Compound & System & Method & Result \\
\hline
an isolated pair of neutral Tl and Pb atoms & lowest electronic state found, spin-unrestricted & scalar-relativistic r²SCAN & ⟨S²⟩(R = 1 Å) 0.75; ⟨S²⟩(R = 1.1 Å) 0.75; ⟨S²⟩(R = 1.2 Å) 0.76; ⟨S²⟩(R = 1.3 Å) 0.75; ⟨S²⟩(R = 1.4 Å) 0.75; ⟨S²⟩(R = 1.5 Å) 0.75 \\
an isolated pair of neutral Sr and La atoms & lowest electronic state found, spin-unrestricted & scalar-relativistic r²SCAN & ⟨S²⟩(R = 2.4 Å) 4.00; ⟨S²⟩(R = 2.6 Å) 4.15; ⟨S²⟩(R = 2.8 Å) 4.08; ⟨S²⟩(R = 3 Å) 4.19 \\
free pair of neutral technetium and barium atoms & lowest electronic state found, unrestricted calculation & scalar-relativistic r²SCAN & ⟨S²⟩(R = 0.35 Å) 0.75; ⟨S²⟩(R = 0.4 Å) 0.76; ⟨S²⟩(R = 0.45 Å) 0.75; ⟨S²⟩(R = 0.5 Å) 0.75; ⟨S²⟩(R = 0.6 Å) 3.75; ⟨S²⟩(R = 0.7 Å) 0.93 \\
free pair of neutral aluminum and antimony atoms & lowest electronic state found, unrestricted calculation & scalar-relativistic r²SCAN & ⟨S²⟩(R = 0.6 Å) 2.01; ⟨S²⟩(R = 0.7 Å) 0.00; ⟨S²⟩(R = 0.8 Å) 0.00; ⟨S²⟩(R = 0.9 Å) 0.00; ⟨S²⟩(R = 1 Å) 0.00; ⟨S²⟩(R = 1.1 Å) 0.00 \\
an isolated pair of neutral Ar and Au atoms & lowest electronic state found, spin-unrestricted & scalar-relativistic r²SCAN & ⟨S²⟩(R = 1.3 Å) 0.76; ⟨S²⟩(R = 1.4 Å) 0.76; ⟨S²⟩(R = 1.5 Å) 0.76; ⟨S²⟩(R = 1.6 Å) 0.76; ⟨S²⟩(R = 1.8 Å) 0.76; ⟨S²⟩(R = 2 Å) 0.76 \\
an isolated pair of neutral He and Zn atoms & lowest electronic state found, spin-unrestricted & scalar-relativistic r²SCAN & ⟨S²⟩(R = 0.25 Å) 2.00; ⟨S²⟩(R = 0.3 Å) 2.00; ⟨S²⟩(R = 0.35 Å) 2.00; ⟨S²⟩(R = 0.4 Å) 2.00; ⟨S²⟩(R = 0.45 Å) 2.00; ⟨S²⟩(R = 0.5 Å) 2.00 \\
free pair of neutral xenon and bismuth atoms & lowest electronic state found, unrestricted calculation & scalar-relativistic r²SCAN & ⟨S²⟩(R = 0.4 Å) 0.75; ⟨S²⟩(R = 0.45 Å) 0.75; ⟨S²⟩(R = 0.5 Å) 0.75; ⟨S²⟩(R = 0.6 Å) 0.76; ⟨S²⟩(R = 0.7 Å) 3.76; ⟨S²⟩(R = 0.8 Å) 1.50 \\
free pair of neutral hydrogen and hafnium atoms & lowest electronic state found, unrestricted calculation & scalar-relativistic r²SCAN & ⟨S²⟩(R = 0.7 Å) 0.91; ⟨S²⟩(R = 0.8 Å) 0.93; ⟨S²⟩(R = 0.9 Å) 0.98; ⟨S²⟩(R = 1 Å) 1.03; ⟨S²⟩(R = 1.1 Å) 1.10; ⟨S²⟩(R = 1.2 Å) 1.15 \\
free pair of neutral beryllium and arsenic atoms & lowest electronic state found, unrestricted calculation & scalar-relativistic r²SCAN & ⟨S²⟩(R = 0.35 Å) 0.75; ⟨S²⟩(R = 0.4 Å) 0.75; ⟨S²⟩(R = 0.45 Å) 0.75; ⟨S²⟩(R = 0.5 Å) 0.76; ⟨S²⟩(R = 0.6 Å) 0.76; ⟨S²⟩(R = 0.7 Å) 0.76 \\
an isolated pair of neutral Se and I atoms & lowest electronic state found, spin-unrestricted & scalar-relativistic r²SCAN & ⟨S²⟩(R = 0.7 Å) 3.76; ⟨S²⟩(R = 0.8 Å) 0.76; ⟨S²⟩(R = 0.9 Å) 0.76; ⟨S²⟩(R = 1 Å) 0.76; ⟨S²⟩(R = 1.1 Å) 0.76; ⟨S²⟩(R = 1.2 Å) 0.76 \\
an isolated pair of neutral Ne and In atoms & lowest electronic state found, spin-unrestricted & scalar-relativistic r²SCAN & ⟨S²⟩(R = 0.2 Å) 0.76; ⟨S²⟩(R = 0.25 Å) 0.76; ⟨S²⟩(R = 0.3 Å) 0.76; ⟨S²⟩(R = 0.35 Å) 0.76; ⟨S²⟩(R = 0.4 Å) 3.76; ⟨S²⟩(R = 0.45 Å) 3.76 \\
an isolated pair of neutral Mg and Se atoms & lowest electronic state found, spin-unrestricted & scalar-relativistic r²SCAN & ⟨S²⟩(R = 0.2 Å) 2.00; ⟨S²⟩(R = 0.25 Å) 2.00; ⟨S²⟩(R = 0.3 Å) 2.00; ⟨S²⟩(R = 0.35 Å) 0.00; ⟨S²⟩(R = 0.4 Å) 0.00; ⟨S²⟩(R = 0.45 Å) 0.00 \\
an isolated pair of neutral B and Sr atoms & lowest electronic state found, spin-unrestricted & scalar-relativistic r²SCAN & ⟨S²⟩(R = 0.4 Å) 0.75; ⟨S²⟩(R = 0.45 Å) 0.75; ⟨S²⟩(R = 0.5 Å) 0.75; ⟨S²⟩(R = 0.6 Å) 0.76; ⟨S²⟩(R = 0.7 Å) 0.76; ⟨S²⟩(R = 0.8 Å) 0.76 \\
free pair of neutral zirconium and cadmium atoms & lowest electronic state found, unrestricted calculation & scalar-relativistic r²SCAN & ⟨S²⟩(R = 0.7 Å) 6.02; ⟨S²⟩(R = 0.8 Å) 6.03; ⟨S²⟩(R = 0.9 Å) 6.03; ⟨S²⟩(R = 1 Å) 6.03; ⟨S²⟩(R = 1.1 Å) 6.03; ⟨S²⟩(R = 1.2 Å) 6.03 \\
free pair of neutral sulfur and antimony atoms & lowest electronic state found, unrestricted calculation & scalar-relativistic r²SCAN & ⟨S²⟩(R = 1.2 Å) 0.76; ⟨S²⟩(R = 1.3 Å) 0.76; ⟨S²⟩(R = 1.4 Å) 0.76; ⟨S²⟩(R = 1.5 Å) 0.76; ⟨S²⟩(R = 1.6 Å) 0.76; ⟨S²⟩(R = 1.8 Å) 0.76 \\
free pair of neutral tellurium and rhenium atoms & lowest electronic state found, unrestricted calculation & scalar-relativistic r²SCAN & ⟨S²⟩(R = 0.4 Å) 0.76; ⟨S²⟩(R = 0.45 Å) 1.16; ⟨S²⟩(R = 0.5 Å) 1.75; ⟨S²⟩(R = 0.6 Å) 0.75; ⟨S²⟩(R = 0.7 Å) 0.76; ⟨S²⟩(R = 0.8 Å) 0.76 \\